CCSD(T)//ωB97X-D3(BJ) gives gaseous AlH2Br (name: bromodihydridoaluminium) a vertical ionisation energy (VIE) of 10.83 eV and an adiabatic IP of 10.48 eV.
r2SCAN-D4//ωB97X-D3(BJ) predicts that gaseous WOF2 (name: difluorooxotungsten) (remark: not checked against measurements) has a vertical ionisation energy (VIE) of 9.12 eV, an adiabatic IP of 8.98 eV, a vertical first electron affinity of 1.19 eV, an adiabatic electron affinity of 1.49 eV and a vertical detachment energy (VDE) of the anion of 1.77 eV.
ωB97M-V//ωB97X-D3(BJ) predicts that gaseous GeH2F2 (name: difluorogermane) has a vertical ionisation energy (VIE) of 12.85 eV.
B2GP-PLYP-D3(BJ)//ωB97X-D3(BJ) predicts that gaseous SnMe2(OH) (name: hydroxodimethyltin) (remark: not checked against measurements) has a vertical ionisation energy (VIE) of 7.51 eV, an adiabatic IP of 6.59 eV, a vertical first electron affinity of 1.21 eV, an adiabatic electron affinity of 1.86 eV and a vertical detachment energy (VDE) of the anion of 2.42 eV.
ωB97M-V//ωB97X-D3(BJ) gives gaseous Ir(acac)2 (name: bis(acetylacetonato)iridium) (remark: not checked against measurements) a vertical ionisation energy (VIE) of 6.98 eV, an adiabatic IP of 6.85 eV, a vertical first electron affinity of 0.87 eV, an adiabatic electron affinity of 0.97 eV and a vertical detachment energy (VDE) of the anion of 1.02 eV.
PBE0-D3(BJ)//ωB97X-D3(BJ) predicts that gaseous ZnMe(NCO) (name: (isocyanato)(methyl)zinc) (remark: not checked against measurements; an electronic state is unsure) has a vertical ionisation energy (VIE) of 10.33 eV.
PBE0-D3(BJ)//ωB97X-D3(BJ) gives gaseous AlCl3(NMe3) (name: trichloro(trimethylamine)aluminium) (remark: not checked against measurements) a vertical ionisation energy (VIE) of 10.25 eV, an adiabatic ionization energy (AIE) with the cation as a loose complex of fragments of 9.13 eV, an AEA (anion consists of loosely bound fragments) of 0.26 eV and a vertical detachment energy of the anion (weakly bound fragments) of 3.79 eV.
PBE0-D3(BJ)//ωB97X-D3(BJ) gives gaseous pyrazine a vertical ionisation energy (VIE) of 9.50 eV and an adiabatic IP of 9.06 eV.
PBE0-D3(BJ)//ωB97X-D3(BJ) predicts that gaseous Al(tBu)2 (name: bis(tert-butyl)aluminium) (remark: not checked against measurements) has a vertical ionisation energy (VIE) of 6.51 eV, a vertical first electron affinity of 0.63 eV, an adiabatic electron affinity of 0.99 eV and a vertical detachment energy (VDE) of the anion of 1.23 eV.
B2GP-PLYP-D3(BJ)//ωB97X-D3(BJ) predicts that gaseous Si(tBu)F2 (name: (tert-butyl)difluorosilicon) (remark: not checked against measurements) has a vertical ionisation energy (VIE) of 8.34 eV, an adiabatic IP of 7.27 eV, a vertical first electron affinity of 0.96 eV and a vertical detachment energy (VDE) of the anion of 2.19 eV.
B2GP-PLYP-D3(BJ)//ωB97X-D3(BJ) predicts that gaseous HfCl(OH)2 (name: chlorodihydroxohafnium) (remark: not checked against measurements) has a vertical ionisation energy (VIE) of 7.11 eV, an adiabatic IP of 6.88 eV, a vertical first electron affinity of 0.64 eV, an adiabatic electron affinity of 0.77 eV and a vertical detachment energy (VDE) of the anion of 1.29 eV.
B2GP-PLYP-D3(BJ)//ωB97X-D3(BJ) gives gaseous SnMe2(OMe) (name: methoxodimethyltin) (remark: not checked against measurements) a vertical ionisation energy (VIE) of 7.40 eV, an adiabatic IP of 6.47 eV, a vertical first electron affinity of 1.27 eV, an adiabatic electron affinity of 1.93 eV and a vertical detachment energy (VDE) of the anion of 2.46 eV.